Computed values

Formula & Space group & Theory & Formation energy [eV/atom] \\
\hline
orthorhombic CuGaIrNi & Pmmm, no. 47 & r2SCAN meta-GGA & -0.20 \\
tetragonal Ba₂CuHgO₅Tl & I4mm, no. 107 & r2SCAN meta-GGA & -1.55 \\